DFT results

GGA-PBE gives CeHf3O8 (No. 221) (remark: doubtful: the cell and its end members may not have kept one structure) an energy of mixing from CeO2 and HfO2 in the Fm-3m structure of 45.87 meV/atom. GGA-PBE predicts that Ce3HfO8 (No. 221) (remark: doubtful: the cell and its end members may not have kept one structure) has an energy of mixing from CeO2 and HfO2 in the Fm-3m structure of 42.13 meV/atom.